compound; method; remark; result
O_ads on (0001)-oriented Hf; BEEF-vdW (VASP, free layers: 2, k points: 12, layers: 4, spin orbit: False); -; "O chemisorption energy at 1/4 ML -5.99 eV; ω_⊥ of adsorbed O at θ = 1/4 ML 431 1/cm"
B for Si in plane 5 (site 3, with 4 Si as neighbours) at a contact of amorphous Ti0.50Si0.50 on Si, sample 6; HSE06 + spin-orbit coupling; -; "E_seg (bulk → site) -0.57 eV; change in n-type Schottky barrier height 1.12 eV"
Si hopping along O-Si⁴⁺-O in amorphous SiO2, model B (around 110: Si-O-Si 144° and 135°); r2SCAN (CP2K, relaxed); -; formation energy with respect to the atom in crystalline silicon 4.81 eV
Cu Σ5(210) GB model 2 with C_i at site 1, O_i at sites 2 and 3, and C_Cu at the loose site; r2SCAN (our DFT code, on a learned potential's structure); -; grain boundary specific resistivity 2.062 fΩ m²
O on Au(111) under +2% strain; the mean of r2SCAN and BEEF-vdW; -; "O chemisorption energy at 1/4 ML -0.22 eV; adsorbate-induced work function change at 1/4 ML 0.65 eV; ω_⊥ of adsorbed O at θ = 1/4 ML 341 1/cm; energy of interchanging the first and second layers of the O-covered surface 0.00 eV atom⁻¹"
Si²⁺–O–Si⁴⁺ migration pathway for S across bridge #29 (171° angle at O) at the model A Si(001)–SiO₂ interface; HSE06 (VASP, on relaxed structures, cutoff ev: 550, fock grid: Normal, force limit: 0.02); -; migration barrier height ΔE_m 0.68 eV
single B hop via Si⁰-Si²⁺-O (q = +1, Si(110)/SiO₂ interface, model A, entry no. 2, r(Si-Si) = 2.34 Å, θ(Si-O-Si) = 128°); HSE06; the structure didn't stay intact; total-energy change for the migration step -1.24 eV
a Σ3 twist (110) grain boundary in Cu with its roomy atom taken out; r2SCAN (VASP, on a learned potential's structure, cutoff ev: 450, mesh ang: 32); -; "average segregation energy per defect -0.0898 eV; γ_GB 1.471 J m⁻²"
Ru (101̄4) GB with O segregated to interstice 1, C to the expanded substitutional site and S to the compressed substitutional site; LDA (SIESTA, on a learned potential's structure, single-ζ); -; grain boundary specific resistivity 0.896 fΩ m²
chemisorbed O on 1 ML Re/Pd(111) strained by +4%; RPA (VASP); -; "O chemisorption energy at 1/4 ML -4.09 eV; differential E_ad of O (θ from 1/4 to 1/2 ML) -3.56 eV"
amorphous Ti₀.₅₀(Si,Ge)0.50 contact to Si₀.₅Ge₀.₅ with In replacing Ge in the film (wide sample 4, site 15, neighbouring atoms 5 Ti, 2 Ge and 2 Si); r2SCAN (VASP, unrelaxed, cutoff ev: 420, datasets: semicore, spin orbit: False); -; "E_seg (bulk → site) -0.17 eV; change in n-type Schottky barrier height 0.004 eV"
Mo Σ3(111) grain boundary; r2SCAN (our DFT code, on a learned potential's structure, coarse mesh); -; γ_GB 2.283 J m⁻²
O-doped Mo Σ5(310) GB (interstitial site 1); r2SCAN (our DFT code, on a learned potential's structure); -; grain boundary specific resistivity 1.000 fΩ m²
C-decorated Σ9(221) GB of Cu (interstitial position 1); r2SCAN; -; "excess free volume 0.431 Å; grain boundary specific resistivity 0.521 fΩ m²"
Si²⁺–O–Si⁴⁺ migration pathway for As across bridge #21 (148° angle at O) at the model A Si(001)–SiO₂ interface; HSE06 (VASP, on relaxed structures, arrangements: 3, test path: True); -; migration barrier height ΔE_m 1.08 eV
Σ5(310) Mo grain boundary with S at interstitial sites 1 and 2; r2SCAN; -; "average segregation energy per defect -2.45 eV; excess free volume 1.89 Å; grain boundary specific resistivity 2.292 fΩ m²"